First-principles data

compound & space group & system & functional & remark & formation energy [eV] \\
\hline
Ni$_{2}$SnSb & #187 & V$_{Ni}^{0}$, 32-site supercell, all Δμ = 0 relative to the elemental phases & mBEEF & doubtful: it includes the strain energy of another functional's geometry & 1.15 \\
In$_{3}$GaAs$_{3}$Sb & #1 & As$_{i}^{0}$, 32-site supercell, all Δμ = 0 relative to the elemental phases & HSE06 hybrid DFT & doubtful: it includes the strain energy of another functional's geometry & 1.84 \\
VNi$_{2}$Al & #123 & Vac$_{V}^{0}$, 32-site supercell, all Δμ = 0 relative to the elemental phases & DFT-LDA & doubtful: it includes the strain energy of another functional's geometry & 2.69 \\
Li$_{2}$S & #62 & V$_{Li}^{0}$ (3-fold site), in the lithium-rich limit, using a cell of 48 atoms & r2SCAN meta-GGA & - & 3.33 \\
Pd$_{3}$Pt$_{5}$Si$_{2}$Ge$_{6}$ & #6 & Pd$_{Pt}^{0}$ (next to 5 Ge, 2 Pd, 2 Pt and 1 Si), 32-site supercell, all Δμ = 0 relative to the elemental phases & DFT (PBEsol) & - & 0.05 \\
Li$_{2}$HgSiSe$_{4}$ & #121 & Hg$_{Si}^{0}$, 32-site supercell, all Δμ = 0 relative to the elemental phases & SevenNet-l3i5 (machine-learned potential) & - & 2.32 \\
AgCuO$_{2}$ & #194 & V$_{Ag}^{0}$, 32-site supercell, all Δμ = 0 relative to the elemental phases & r2SCAN meta-GGA & - & 1.55 \\
CdZn$_{5}$O$_{6}$ & #8 & V$_{Zn}^{0}$ (site 2 of 5), 24-site supercell, all Δμ = 0 relative to the elemental phases & r2SCAN+rVV10 & - & 5.94 \\
AgIn$_{4}$SbSe$_{8}$ & #160 & V$_{Se}^{0}$ (next to 3 In and 1 Sb), 28-site supercell, all Δμ = 0 relative to the elemental phases & N12 & doubtful: it includes the strain energy of another functional's geometry & 0.94 \\
RbMnO$_{6}$I & #149 & Mn$_{i}^{0}$, 27-site supercell, all Δμ = 0 relative to the elemental phases & HSE06 hybrid DFT & doubtful: it includes the strain energy of another functional's geometry & -1.70 \\
LaZnF$_{5}$ & #15 & V$_{Zn}^{0}$, 28-site supercell, all Δμ = 0 relative to the elemental phases & r2SCAN+rVV10 & doubtful: it includes the strain energy of another functional's geometry & 9.26 \\
ScV$_{2}$B$_{6}$ & #191 & Vac$_{V}^{0}$, 27-site supercell, all Δμ = 0 relative to the elemental phases & SevenNet-l3i5 (machine-learned potential) & - & 3.31 \\
LuWO$_{4}$Cl & #2 & V$_{Cl}^{0}$, 42-site supercell, all Δμ = 0 relative to the elemental phases & DFT (PBEsol) & - & 3.17 \\
Ti5TaIn4 & P4/mmm & neutral Ta vacancy, 40-atom cell, from the pure elements & r2SCAN+SOC & doubtful: it includes the strain energy of another functional's geometry & 2.48 \\
La$_{2}$RhNi$_{8}$Al & #65 & V$_{La}^{0}$, 36-site supercell, all Δμ = 0 relative to the elemental phases & r2SCAN meta-GGA & - & 4.68 \\
In$_{6}$P$_{5}$As & #5 & V$_{In}^{0}$ (site 2 of 3), 36-site supercell, all Δμ = 0 relative to the elemental phases & rVV10 & doubtful: it includes the strain energy of another functional's geometry & 3.16 \\
CaW2B6 & Immm & neutral Ca-on-W antisite, 27-atom cell, from the pure elements & r2SCAN meta-GGA & doubtful & 3.77 \\
Nb$_{3}$MoS$_{7}$Se & #160 & V$_{Nb}^{0}$ (site 3 of 3), 36-site supercell, all Δμ = 0 relative to the elemental phases & HSE06 hybrid DFT & doubtful: it includes the strain energy of another functional's geometry & 6.40 \\
Hf$_{3}$P & #63 & H$_{i}^{0}$, in the hafnium-rich limit, using a cell of 24 atoms & r2SCAN meta-GGA & - & -0.51 \\
MgPd3In3 & R-3m & neutral Pd vacancy, 28-atom cell, from the pure elements & PET-OMat-S (machine-learned potential) & - & 1.15 \\
MgCdZnO$_{3}$ & #12 & Zn$_{Cd}^{0}$, 36-site supercell, all Δμ = 0 relative to the elemental phases & DFT (PBEsol) & - & -0.65 \\
Ba$_{3}$OS$_{2}$ & #164 & V$_{S}^{0}$, 24-site supercell, all Δμ = 0 relative to the elemental phases & r2SCAN meta-GGA & - & 5.06 \\
Mg2Cd3ZnTe6 & P-4m2 & neutral Cd-on-Mg antisite, 24-atom cell, from the pure elements & r2SCAN meta-GGA & - & 0.99 \\
K$_{8}$Na$_{3}$Tl$_{13}$ & #166 & V$_{K}^{0}$ (16-fold site), 24-site supercell, all Δμ = 0 relative to the elemental phases & PET-OMAD-S (machine-learned potential) & - & 0.78 \\